At the rev-vdW-DF2//r2SCAN+rVV10 level, a neutral Zn atom on Ga's site in clean GaAs(001)-c(4×4)β, strained by −3.0% in its plane (1.20 nm² cell) (remark: r2SCAN+rVV10 missed its lab check) shows a segregation energy from the ninth atomic layer to the third atomic layer (negative if favourable) of 0.08 eV, a segregation energy from the ninth atomic layer to the fifth atomic layer (negative if favourable) of 0.00 eV and a segregation energy from the ninth atomic layer to the seventh atomic layer (negative if favourable) of -0.02 eV.